Simulation summary

- Al10MoW (P312, No. 149): PET-MAD-S 1.6 (machine-learned potential) (remark: without LO-TO splitting) maximum zone-center phonon frequency (no LO-TO splitting) 405 1/cm